First-principles data

α-cristobalite SiO2(101) with 4.9 NH2 per nm², band of the antisymmetric deformation of CH3 bonded to Si (6 modes per cell) at the reacting site after the step N-H* + SiMe3(NMe2) → N-SiMe3* + HNMe2, 1.6 nm² cell by r2SCAN+rVV10 (remark: such values missed their lab check in r2SCAN+rVV10; one of several forms of this termination; the product may have lower forms) → harmonic wavenumber (intensity-weighted mean) 1449 cm-1, harmonic wavenumber with D in place of H 1045 cm-1
otherwise hydrogen-terminated Si(110) surface, band of the Si-Si stretch of SiH3 bonded to Si (mixed with the motion of the slab's own bonds; one mode per cell) at the reacting site before the step SiH3* → SiH* + H2(g) (at two bonded surface atoms (Si-SiH3 and Si-H)), supercell cross-section 1.3 nm² by rev-vdW-DF2 (remark: less sure, as it couples to atoms that were held) → harmonic wavenumber 437 cm-1
β-Si3N4(0001) surface terminated with 6.0 NH2 and 6.0 NH per nm², band of the N-H stretch of hydrogen-bonded NH bonded to two Si (one mode per cell) at the reacting site after the step N-HfCl3* + NH3 → N-HfCl2(NH2)* + HCl (earlier: HfCl4 binds at N-H and loses Cl as HCl), supercell cross-section 1.5 nm² by r2SCAN+rVV10 (remark: such values missed their lab check in r2SCAN+rVV10; the product may have lower forms) → harmonic wavenumber 3103 cm-1, harmonic wavenumber with D in place of H 2272 cm-1
hydroxyl-covered (0001) face of alpha-Al2O3 with 15.3 bridged OH groups/nm², band of the rock of CH3 bonded to Si (the 3rd highest in wavenumber of 3 such; one mode per cell) at the reacting site after the step O-H* + SiMe3Cl → O-SiMe3* + HCl, supercell cross-section 1.4 nm² by PBEsol (remark: such values missed their lab check in r2SCAN+rVV10; the product may have lower forms) → harmonic wavenumber 642 cm-1